Simulation summary

Q: What does PW6B95-D3(BJ)//ωB97X-D3(BJ) give for the intermediate complex on the reactant side of the transition state for the gas-phase insertion TaBr<sub>5</sub> + SiHCl → Ta(SiHBrCl)Br<sub>4</sub> (total electron spin 0) (remark: not checked against measurements)?
A: The enthalpy at 298 K with respect to the infinitely separated reactants is -117.6 kJ mol⁻¹.

Task: estimate the ωB97M-V//ωB97X-D3(BJ) result for the reactant complex of the gas-phase ligand exchange Co(EtCp)2 + AlH3 → CoH(EtCp) + AlH2(EtCp) (multiplicity: doublet) (remark: not checked against measurements).
Answer: enthalpy at 298 K with respect to the infinitely separated reactants -24.9 kJ mol⁻¹